formula; space group; case; method; remark; result
β-Ga2O3; C2/m; Li on Ga's site next to Ti on Ga's site, charge +2, spin 3/2, on the Ga site with 4 O at a mean 1.84 Å and the Ga site with 6 O at a mean 2.00 Å, about Cs symmetry, nucleus: O with 1 Li at 1.89 Å and 2 Ga at 1.89 to 2.01 Å, 2.99 Å from the atom with the most spin, mean of 2 alike; r2SCAN on HSE06 geometries; "the ground state is unsure; in a test radical the isotropic part was over 25% off the all-electron value"; "isotropic hyperfine interaction with the oxygen-17 nucleus -34.3 MHz; anisotropic ¹⁷O hyperfine coupling constant b (A∥ = a + 2b) -38.3 MHz"
the reaction AlH(CH3)2* → AlH(CH3)* + CH3* on Al-terminated RuAl(100) precovered with 6.5 CH3 per nm²; -; 1.07 nm² cell; harmonic transition-state theory on rev-vdW-DF2; "this method missed its lab check on clean surfaces' barriers; the layer rearranges into a higher form than its reference, and a lower one may exist"; "log10(k1/s⁻¹), forward step, T = 200 °C 2.5; log10(k1/s⁻¹), forward step, T = 300 °C 4.4; log10(k1/s⁻¹), forward step, T = 400 °C 5.8; lg(k_rev/s⁻¹) at 300 °C, site-normalised, unit coverages 8.5; log10 of the reactive sticking coefficient at 300 °C, neglecting site blocking by the layer -5.4"
the gas-phase silylation Mo(CH2CHCH2)Cp(CO)2 + Si2Cl6 → Mo(SiCl3)Cp(CO)2 + SiCl3CH2CHCH2; -; -; ωB97M-V//ωB97X-D3(BJ); -; "ratio of the Eckart tunneling-corrected to the uncorrected rate constant for the highest TS at 100 °C 1; ratio of the Eckart tunneling-corrected to the uncorrected rate constant for the highest TS at 200 °C 1; ratio of the Eckart tunneling-corrected to the uncorrected rate constant for the highest TS at 300 °C 1; ratio of the Eckart tunneling-corrected to the uncorrected rate constant for the highest TS at 400 °C 1"
Ga1 In1 O4 Zn1; R3m; (0001) cleavage, cation-ordered R3m, 1.96 Å plane separation at the cut, O outermost on one face and Ga with O on the other; r²SCAN; "not checked against measurements; may depend on the slab's thickness"; "unrelaxed work of separation (both surfaces combined) 4.36 J/m²; unrelaxed work of separation per bond broken 2.59 eV"
reaction Zr(CH3NCH2)* → Zr* + CH3NCH2* on Al-terminated D023-ZrAl3(110); -; -; harmonic transition-state theory on r2SCAN+rVV10//rev-vdW-DF2; the same calculation in rev-vdW-DF2 missed its lab check on barriers; "log10(k1/s⁻¹), forward step, T = 200 °C -1.6; log10(k1/s⁻¹), forward step, T = 300 °C 0.9; log10(k1/s⁻¹), forward step, T = 400 °C 2.7; lg(k_rev/s⁻¹) at 300 °C, site-normalised, unit coverages 8.3"
Ru(0001) slab with an ordered (2×2) overlayer of O adatoms in threefold hcp positions (¼ monolayer); -; Al atom (bonded to C and 2 Cl, and to O of the surface) of intact adsorbed AlMeCl2, coverage 0.99 × 10¹⁴ cm⁻²; PBEsol ΔSCF on r2SCAN+rVV10 geometries; "its lab check passed, but had no case like this; its calibration, in a metal, may not carry over"; EB(Al 2p3/2) (EF = 0, calibrated to one experimental line) 74.02 eV
nitrogen vacancy near the Si3N4/Si(111) interface; -; 1.2 Å from interface 1 in a-Si3N4, coordinated by 3 Si; HISS; "one site in one model; shallow levels aren't counted; the defect moves or rebonds away from this site"; "energetically favored charge state with EF at the VBM of silicon 1 e; stable charge state with the Fermi level at the conduction band minimum of Si -1 e"
fluorinated bixbyite In2O3(111), with 3.4 bridging F per nm²; -; F atom (bonded to 3 In of the surface) of reacted MoF6 (split into F5MoO (with O from the slab, on In) and F (on In)), coverage 0.56 per nm²; r2SCAN on r2SCAN+rVV10 geometries; other products may be lower; "ground-state partial charge on F from Bader analysis -0.79 e; Bader charge of F with the core hole (hole charge included) -0.06 e; ΔN_Bader of the adsorbate (core-hole state minus ground state, overestimates charge transfer) 0.27"
hydroxylated (101) face of α-cristobalite (SiO2) bearing 4.9 Q³ silanols per nm²; -; etch step (*O)SiF2(CH3) + HF(g) → *OH + SiF3(CH3)(g) (HF breaking the last Si-O back bond), 1.63 nm² slab model; transition-state theory on HSE06-D3(BJ)//r2SCAN+rVV10; r2SCAN+rVV10 missed its lab check on barriers; "log10 reaction rate (s⁻¹ per free site, from gas, 1 Torr, 25 °C) -9.9; log10 reaction rate (s⁻¹ per free site, from gas, 1 Torr, 250 °C) -4.8; log10 reaction rate (s⁻¹ per free site, from gas, 1 Torr, 600 °C) -2.0; common logarithm of the rate coefficient in s⁻¹ for crossing the barrier from the adsorbed state at 25 °C -8.4; common logarithm of the rate coefficient in s⁻¹ for crossing the barrier from the adsorbed state at 250 °C 0.3; common logarithm of the rate coefficient in s⁻¹ for crossing the barrier from the adsorbed state at 600 °C 4.9"
adsorbed H atom on C-precovered Rh(211), C precoverage 5.6 × 10¹⁴ cm⁻²; -; lateral cell area: 1.07 nm²; optB88-vdW//rev-vdW-DF2; "the same calculation in rev-vdW-DF2 missed its lab check on clean surfaces; the layer rearranges into a lower form than its reference"; "ΔEf (vs. H2(g)) -0.47 eV; change in adsorption energy relative to the clean surface (positive = weaker binding) 0.05 eV"
bare silicon (001) wafer surface, 2×1 reconstructed; -; reaction H2Se(g) → SeH* + H* (dissociative adsorption) at facing atoms of two dimer rows (bare Si and bare Si), lateral cell area of 2.36 nm²; r2SCAN+rVV10; a state with two lone dangling bonds may have a lower, spin-polarized form; "d_Se-Si (new bond, final state) 2.30 angstrom; d_H-Si (new bond, final state) 1.49 angstrom"
hydroxyl-terminated alpha-Al2O3(0001) with 5.1 terminal and 5.1 bridging OH groups per square nanometer; -; "C atom (bonded to O and 2 C; one of 2 alike) of intact adsorbed acetylacetone (enol), coverage 0.73 × 10¹⁴ cm⁻²"; r2SCAN on r2SCAN+rVV10 geometries; a bond of the surface opens; ground-state partial charge on C from Bader analysis 0.59 e
amorphous As2Se3; -; reaction As-As + HF → As-F + H-As of one molecule with one As-As bond, at one 2.55 Å bond picked for a low transition state, with the attacked As bonded to 2 Se and 1 As, and the leaving As to 2 Se and 1 As at angles of 101° and 103° to the bond, with the molecule beside it, before it reacts; r2SCAN+rVV10; a learned potential made the glass; "As···As separation between the attacked centre and the departing atom 2.56 angstrom; interatomic distance from the attacked As center to the F of the reacting molecule 3.41 angstrom; distance between the attacking molecule's fluorine and the transferring hydrogen 0.96 angstrom; distance d(As–H) between the leaving and transferred atoms 3.82 angstrom"
the reaction Si(CH3)(N(C(CH3)(NCH3))(CH3))* → Me-amd* + SiCH3* on Co(0001); -; Me-amd: N,N'-dimethylacetamidinate; optB88-vdW//rev-vdW-DF2; not checked against measurements; ΔEr (each adsorbed species calculated separately) -0.09 eV
hydroxylated monoclinic HfO2(001), with 7.6 bridging OH per nm², then modified (OH replaced by F: 0.9 per nm²); -; recoil ejection of Hf from the surface, out-of-plane outward kick to Hf, recoil energy 17.22 eV, surface bonds 5 Hf-O and 1 Hf-F, 1.75 Å below the highest atom, 1.06 nm² cell, T 0 K, one MD run; r2SCAN molecular dynamics; may be off, as the trajectory didn't conserve energy well; "net potential-energy increase ΔEp after 135.95 fs 10.09 eV; net potential-energy increase ΔEp after 174.29 fs 10.21 eV; net potential-energy increase ΔEp after 211.62 fs 11.57 eV; net potential-energy increase ΔEp after 248.35 fs 12.12 eV"
C; Fd-3m; Mg on C's site next to S on C's site, charge +1, spin 1/2, about C3v symmetry, nucleus: Mg with 9 C at 1.82 to 2.24 Å and 1 S at 2.16 Å, part of the defect, 1.82 Å from the atom with the most spin; DD-PBE0 on HSE06 geometries; the isotropic part lacks core polarization; "²⁵Mg Fermi contact term a_iso -77.0 MHz; axial component b of the ²⁵Mg hyperfine tensor (A∥ = A_iso + 2b) -0.24 MHz"
amorphous In-Zn oxide (In:Zn = 1:5); -; Zn atom (bonded to 4 O at 1.89 to 2.24 Å), defect-free, quenched sample 4; HSE06 on r2SCAN geometries; "such values missed their lab check; a learned potential made the glass"; ⁶⁷Zn quadrupolar coupling constant C_Q 32.2 MHz
bilayer of GaSe-type GaInS2 (S-In-Ga-S from the bottom) on SnS2 in AbC CbbC stacking; -; stacking notation starts at the bottom, capitals mark anions, common in-plane lattice imposed on the layers; HSE06-D3(BJ) on r2SCAN+rVV10 geometries; not checked against measurements; potential step (top vacuum minus bottom vacuum) 434.8 mV
TiCl3/Ti5Si3(0001) with mixed Si/Ti termination; -; -; rev-vdW-DF2; the program warned about an electronic state; "adsorption zero-point energy difference, adsorbed minus free state 0.02 eV; Bader charge on the adsorbate (net) -0.58 e; work function shift on adsorption at 1 adsorbate per 1.44 nm² 0.24 eV; wavenumber of the stiffest harmonic adsorbate mode 283 cm^-1"
cassiterite (SnO2); -; Ca_Sn, M_tot = 2 μ_B at q = 0, M_tot = 1 μ_B at q = -1; r²SCAN; "the spin is unsure; a lower electronic state was found; such values missed their lab check"; "Franck–Condon shift dFC in charge state 0, from the geometry of charge state -1 0.33 eV; Huang–Rhys factor S for relaxation in charge state 0 from the geometry of charge state -1 5.8; energy of the effective phonon mode at charge 0, 1D configuration coordinate for the 0/-1 transition 24 meV; Franck–Condon shift dFC in charge state -1, from the geometry of charge state 0 0.35 eV; Huang–Rhys factor S for relaxation in charge state -1 from the geometry of charge state 0 6.2; energy of the effective phonon mode at charge -1, 1D configuration coordinate for the 0/-1 transition 27 meV"
4H-SiC; P63mc; Cl_C-F_i, 4H polytype, charge +1, spin 1/2, on the hexagonal site of C, about C1 symmetry, nucleus: Cl with 4 Si at 2.06 to 2.55 Å and 1 F at 2.18 Å, part of the defect, 2.55 Å from the atom with the most spin; PBEsol on HSE06 geometries; "the isotropic part lacks core polarization; in a test radical the isotropic part was over 25% off the all-electron value"; "a_iso(³⁵Cl) 77.5 MHz; anisotropic ³⁵Cl hyperfine parameter b (A∥ = a + 2b) 2.47 MHz"
uncovered (100) face of Si0.5Ge0.5, reconstructed into asymmetric dimers with primitive (2×2) periodicity; -; F atom (bonded to Si of the surface) of reacted BF3 (split into BF2 (on Ge) and F (on Si)), coverage 0.82 × 10¹⁴ cm⁻²; r2SCAN+rVV10; "one random arrangement of the alloy; other products may be lower"; "d(F–Si_surf) 1.61 angstrom; height relative to the topmost heavy atom of the surface before adsorption 1.1 angstrom"
2×1-reconstructed Ge(100) with each dimer atom terminated by one H; -; reaction Ge-H* + Hf(NEtMe)4 → Ge-NEtMe* + HfH(NEtMe)3 (ligand's swap with surface hydrogen), lateral cell area of 1.28 nm²; RPBE//r2SCAN+rVV10; not checked against measurements; maximum uphill energy along the full pathway through desorption, from any state to any later one 2.43 eV
NiF2 (110) surface; -; reaction Ni(hfac)* + F* + Hhfac(g) → Ni(hfac)2* + HF(g) at a top Ni atom (originally bonded to 5 F), A = 1.20 nm² per surface cell; r2SCAN+rVV10; "not checked against measurements; crowded by its periodic images"; reaction energy of the ligand's uptake 0.30 eV